Crystal	Symmetry	Case	Theory	Remark	Result
zircon-type hafnium(IV) silicate	-	vacancy-assisted diffusion of substitutional S on O sites, path: the lowest for long-range travel, charge 0	HSE	not checked against measurements	migration barrier 4.11 eV; migration volume (positive if pressure raises the barrier) 4.1 Å³; slope of the migration barrier with tensile biaxial strain in the (001) plane -175 meV/%; slope of the migration barrier with tensile strain under uniaxial stress along [100] (minimum over orientations) -256 meV/%; slope of the migration barrier with tensile strain under uniaxial stress along [100] (maximum over orientations) 90 meV/%
hexagonal HfB$_2$ (hafnium diboride)	P6/mmm	Y diffusing by the vacancy mechanism, substitutional on the Hf site, paired with V_Hf	optB86b-vdW on r2SCAN geometries	not checked against measurements; activation energies built on it missed their lab check	migration barrier (within the (001) plane) 6.41 eV; upper bound on the migration barrier (in all three dimensions) 9.44 eV; top of the highest hop in which the guest moves (above the lowest guest-vacancy pair) 5.18 eV
hexagonal MoC (molybdenum monocarbide)	P$\bar{6}$m2	Hf diffusing by the vacancy mechanism, substitutional on the Mo site, paired with V_Mo	PBEsol on r2SCAN geometries	not checked against measurements; activation energies built on it missed their lab check	migration barrier (within the (001) plane) 3.17 eV; upper bound on the migration barrier (in all three dimensions) 3.23 eV; top of the highest hop in which the guest moves (above the lowest guest-vacancy pair) 1.78 eV
diffusion of the interstitial N along the coincidence interface of Al3Sc(111) with Ta-terminated WC-type TaN(0001)	-	matched at 1:4 surface cells, rotated by 0°, TaN strained by -1.6% and -1.6%	RPBE	the same calculation in r2SCAN missed its lab check; an idealized interface	migration barrier (along [10-1]) 1.13 eV; migration barrier (along [-12-1]) 1.13 eV; migration barrier in the easiest direction minus the bulk's 0.23 eV; migration barrier in the easiest direction minus the bulk's, plus the segregation energy -0.12 eV
tetragonal IrO$_2$ (iridium(IV) oxide)	P4$_2$/mnm	Pt diffusing by the vacancy mechanism, substitutional on the Ir site, paired with V_Ir	PBEsol on r2SCAN geometries	not checked against measurements; a structure wasn't relaxed in its final electronic state; activation energies built on it missed their lab check	migration barrier (in all three dimensions) 4.67 eV; top of the highest hop in which the guest moves (above the lowest guest-vacancy pair) 3.76 eV
diffusion of the pair of substitutional Ta and a vacancy on Al sites along the Σ5 (310)[001] symmetric tilt grain boundary in CsCl-type IrAl	-	-	RPBE	not checked against measurements	migration barrier (along [001]) 2.77 eV; migration barrier (along [1-30]) 4.81 eV; migration barrier in the easiest direction minus the bulk's -1.14 eV; migration barrier in the easiest direction minus the bulk's, plus the segregation energy -2.17 eV
hexagonal AlCTi$_2$	P6$_3$/mmc	Ga diffusing interstitially	r²SCAN	not checked against measurements	migration barrier (within the (001) plane) 0.16 eV; upper bound on the migration barrier (in all three dimensions) 7.50 eV; solution energy at the highest saddle (against bulk Ga) 0.40 eV
tetragonal N$_3$Nb$_4$	I4/mmm	Hf diffusing by the vacancy mechanism, substitutional on the Nb site, paired with V_Nb	PBEsol on r2SCAN geometries	not checked against measurements; activation energies built on it missed their lab check	migration barrier (within the (001) plane) 3.91 eV; upper bound on the migration barrier (in all three dimensions) 4.56 eV; top of the highest hop in which the guest moves (above the lowest guest-vacancy pair) 3.16 eV